Crystal	Symmetry	System	Functional	Remark	Result
CaPtF5	C2/c	-	DFT-r2SCAN	has imaginary modes	frequency of the most unstable phonon mode -22 cm-1; maximum phonon wavenumber 660 cm-1; highest Γ-point LO phonon wavenumber 660 cm-1
monoclinic CuO₄Se	C2/c	temperature: 300 K	DFT-r2SCAN	-	median phonon group velocity (heat-carrying modes, κ_max direction) 2.4 km s⁻¹; κ-weighted median phonon lifetime for transport along the most conductive direction 12 ps